According to r2SCAN, a Sn substitutional on Al (SnAl) in rhombohedral lanthanum aluminium oxide (R-3c) (1 in 8) has a unit cell dimension a of 5.424 angstrom, a c lattice constant of 13.24 angstrom, an average bond length at the dopant site (6 nearest neighbors) of 2.006 angstrom and a per-atom volume change ΔV/V_0 of 3.115 %. According to HSE06+D3, H3OBr (R3m) has a unit cell dimension a of 5.045 angstrom, a c lattice constant of 9.297 angstrom, a crystal density of 2.405 g/cc, a mean NN distance of 1.224 angstrom and a mean interlayer distance of 3.099 angstrom. When it is measured, a = 5.058 Å (single crystal, 91 K, hexagonal axes, X-ray diffraction) and the density is 2.497 g/cm³ (single crystal, 91 K, X-ray density, X-ray diffraction). According to r2SCAN, Zn substituting for Al in In3GaAl2N6 (C2) (1 in 8) has a unit cell dimension a of 10.44 angstrom, a length of lattice vector b of 4.701 angstrom, a c lattice constant of 6.687 angstrom, an average bond length at the dopant site (4 nearest neighbors) of 2.036 angstrom and a per-atom volume change ΔV/V_0 of 0.650 %. At the HSE06 level, V substituting for Si (site 1 of 2) in SiO2 (C2/c) (4.17% V) shows a unit cell dimension a of 14.04 angstrom, a length of lattice vector b of 5.005 angstrom, a c lattice constant of 8.938 angstrom, an average bond length at the dopant site (4 nearest neighbors) of 1.759 angstrom and a per-atom volume change ΔV/V_0 of 0.665 %. At the r2SCAN level, CaRhZn (C2/m) shows a unit cell dimension a of 9.175 angstrom, a length of lattice vector b of 5.254 angstrom and a c lattice constant of 5.670 angstrom. According to r2SCAN, CdZnSSe (Pmm2) has a unit cell dimension a of 4.050 angstrom, a length of lattice vector b of 4.051 angstrom and a c lattice constant of 17.48 angstrom. At the r2SCAN level, InAl2AsSb2 (Imm2) shows a unit cell dimension a of 4.352 angstrom, a length of lattice vector b of 12.97 angstrom and a c lattice constant of 6.147 angstrom. According to r2SCAN, chalcopyrite silver gallium ditelluride has a unit cell dimension a of 6.363 angstrom and a c lattice constant of 12.13 angstrom. In experiments on it, a = 6.301, c = 11.96 Å (chalcopyrite, 298 K). According to r2SCAN, Y3NiCu2Al3 (P31m) has a unit cell dimension a of 6.973 angstrom and a c lattice constant of 4.011 angstrom. At the HSE06 level, a Sc substitutional on Zr (ScZr) in ZrGe2N4 (Cc) (1 in 4) shows a unit cell dimension a of 6.447 angstrom, a length of lattice vector b of 9.939 angstrom, a c lattice constant of 5.870 angstrom, an average bond length at the dopant site (6 nearest neighbors) of 2.236 angstrom and a per-atom volume change ΔV/V_0 of 0.152 %. According to r2SCAN, In substituting for Ga in GaAl5 (P-3m1) (1 in 4) has a unit cell dimension a of 2.864 angstrom, a c lattice constant of 13.90 angstrom, an average bond length at the dopant site (12 nearest neighbors) of 2.907 angstrom and a per-atom volume change ΔV/V_0 of 2.435 %. According to PBEsol, a Zn substitutional on Si (ZnSi) (next to 8 Mn and 6 Si) in Mn3Si4 (I4/mmm) (1 in 20) has a unit cell dimension a of 2.890 angstrom, a c lattice constant of 18.36 angstrom, an average bond length at the dopant site (14 nearest neighbors) of 2.629 angstrom and a per-atom volume change ΔV/V_0 of 0.963 %. At the r2SCAN+D3(BJ) level, an As substitutional on Te (AsTe) (site 1 of 3) in ordered GaTe0.375Se0.625 (Pm) (1 in 6) shows a unit cell dimension a of 6.681 angstrom, a length of lattice vector b of 3.862 angstrom, a c lattice constant of 16.20 angstrom and a per-atom volume change ΔV/V_0 of -2.412 %. According to r2SCAN, a Cu substitutional on Rh (CuRh) in FeRh2In (Fm-3m) (1 in 16) has a unit cell dimension a of 6.205 angstrom, an average bond length at the dopant site (8 nearest neighbors) of 2.671 angstrom and a per-atom volume change ΔV/V_0 of -0.080 %. At the r2SCAN level, Fe substituting for W in WO3 (P4/nmm) (25% Fe) shows a unit cell dimension a of 5.271 angstrom, a c lattice constant of 3.887 angstrom, an average bond length at the dopant site (5 nearest neighbors) of 1.816 angstrom and a per-atom volume change ΔV/V_0 of -3.638 %. At the r2SCAN level, RuCuPt3Al2 (I4mm) shows a unit cell dimension a of 2.776 angstrom, a c lattice constant of 26.05 angstrom, a crystal density of 13.30 g/cc, a mean NN distance of 2.631 angstrom, an average distance from Cu to its 12 nearest neighbors of 2.709 angstrom and an average distance from Pt to its 12 nearest neighbors of 2.709 angstrom. At the r2SCAN level, WCo (P63/mmc) shows a unit cell dimension a of 4.797 angstrom, a c lattice constant of 7.740 angstrom, a crystal density of 15.68 g/cc, a mean NN distance of 2.444 angstrom and a shortest interatomic distance of 2.285 angstrom. According to r2SCAN, a Pd substitutional on Ni (PdNi) (next to 3 Cr and 9 Ni) in CrNi5 (P-62m) (1 in 30) has a unit cell dimension a of 4.326 angstrom, a c lattice constant of 4.092 angstrom, an average bond length at the dopant site (12 nearest neighbors) of 2.541 angstrom and a per-atom volume change ΔV/V_0 of 1.404 %. At the r2SCAN level, SrCaCu2F8 (I-4) shows a unit cell dimension a of 5.538 angstrom and a c lattice constant of 10.55 angstrom. At the r2SCAN level, a Te substitutional on As (TeAs) in BaPdAsO5 (C2/c) (1 in 4) shows a unit cell dimension a of 7.672 angstrom, a length of lattice vector b of 9.714 angstrom, a c lattice constant of 7.011 angstrom, an average bond length at the dopant site (4 nearest neighbors) of 1.828 angstrom and a per-atom volume change ΔV/V_0 of 2.551 %. According to r2SCAN, Hf2WPt (Cmmm) has a unit cell dimension a of 4.715 angstrom, a length of lattice vector b of 4.717 angstrom, a c lattice constant of 6.511 angstrom, a crystal density of 16.88 g/cc, a mean NN distance of 2.857 angstrom and an average distance from W to its 8 nearest neighbors of 2.849 angstrom. According to r2SCAN, a Zn substitutional on Al (ZnAl) (site 1 of 2) in MgFeRh4Al2 (P4/mmm) (1 in 8) has a unit cell dimension a of 4.243 angstrom, a c lattice constant of 6.006 angstrom, an average bond length at the dopant site (8 nearest neighbors) of 2.597 angstrom and a per-atom volume change ΔV/V_0 of 0.052 %. At the r2SCAN level, Sc3PdAg2 (P4/mmm) shows a unit cell dimension a of 3.364 angstrom and a c lattice constant of 10.19 angstrom. At the r2SCAN level, a Cu substitutional on Ni (CuNi) in ilmenite nickel titanium trioxide (25% Cu) (remark: not the ground state) shows a unit cell dimension a of 5.028 angstrom, a c lattice constant of 13.74 angstrom, an average bond length at the dopant site (6 nearest neighbors) of 2.083 angstrom and a per-atom volume change ΔV/V_0 of 0.277 %. According to HSE06, a Bi substitutional on Nb (BiNb) in fergusonite lutetium orthoniobate (1 in 4) has a unit cell dimension a of 7.086 angstrom, a length of lattice vector b of 10.90 angstrom, a c lattice constant of 5.092 angstrom, an average bond length at the dopant site (4 nearest neighbors) of 2.000 angstrom and a per-atom volume change ΔV/V_0 of 1.848 %. According to HSE06, Ti substituting for Sc (site 1 of 3) in Sc3GaAl4N8 (Cm) (1 in 6) has a unit cell dimension a of 20.99 angstrom, a length of lattice vector b of 3.257 angstrom, a c lattice constant of 5.720 angstrom, an average bond length at the dopant site (4 nearest neighbors) of 2.027 angstrom and a per-atom volume change ΔV/V_0 of -0.770 %. At the r2SCAN level, a Hf substitutional on Ta (HfTa) in Ti3TaIn2 (P4/mmm) (1 in 4) shows a unit cell dimension a of 3.323 angstrom, a c lattice constant of 10.17 angstrom, an average bond length at the dopant site (8 nearest neighbors) of 2.856 angstrom and a per-atom volume change ΔV/V_0 of 1.023 %. According to HSE06, a Rh substitutional on Sn (RhSn) in rutile tin(IV) oxide (1 in 16) has a unit cell dimension a of 4.737 angstrom, a c lattice constant of 3.185 angstrom, an average bond length at the dopant site (6 nearest neighbors) of 1.991 angstrom and a per-atom volume change ΔV/V_0 of -0.875 %. At the r2SCAN level, a Sn substitutional on In (SnIn) in InGaS3 (P61) (1 in 6) shows a unit cell dimension a of 6.804 angstrom, a c lattice constant of 18.09 angstrom, an average bond length at the dopant site (5 nearest neighbors) of 2.684 angstrom and a per-atom volume change ΔV/V_0 of 0.822 %. At the r2SCAN level, Mg5RhCu4 (P4/mmm) shows a unit cell dimension a of 3.129 angstrom and a c lattice constant of 15.41 angstrom. According to r2SCAN, TiAgAl2 (P4mm) has a unit cell dimension a of 2.975 angstrom and a c lattice constant of 7.349 angstrom. According to r2SCAN, a Br substitutional on Te (BrTe) (site 3 of 3) in Au2GaTe3 (Cc) (1 in 18) has a unit cell dimension a of 7.646 angstrom, a length of lattice vector b of 13.34 angstrom, a c lattice constant of 7.562 angstrom, an average bond length at the dopant site (4 nearest neighbors) of 3.140 angstrom and a per-atom volume change ΔV/V_0 of 1.175 %.